Computed values

Within HSE06, Ag₂CdSiSe₃S (Pmn2₁, no. 31) is found to have a calculated direct band gap of 1.76 eV.